Computed values

Crystal  Case  Functional  Remark  Stable charge state with the Fermi level at the VBM of monolayer WS2 [e]  Energetically most favourable defect charge with the Fermi level at the CB edge of a single WS2 layer [e]
V_S near the a-HfO2/1L-WS2 interface  at a depth of 1.5 Å in single-layer WS2 from interface 1  HSE06+D3(BJ)  one site in one model; shallow levels aren't counted  0.00  -1